When the (02$\bar{2}$1) facet of Ca$_2$Ge$_3$O$_8$ (space group R$\bar{3}$c) is calculated with DFT-r2SCAN, the surface energy σ is 1.04 J/m². We ran DFT-r2SCAN on ZrCo$_4$Cd (space group F$\bar{4}$3m) and found that its formation energy per atom is -0.11 eV atom⁻¹. When Hf$_{16}$Ni$_{31}$HgAl$_{16}$ (space group Cm) is calculated with DFT-r2SCAN, the Young's modulus of elasticity is 130 GPa. When Zn$_5$SeS$_4$ (space group I$\bar{4}$) is calculated with r2SCAN+rVV10, the G is 34 GPa and the Young's modulus of elasticity is 89 GPa.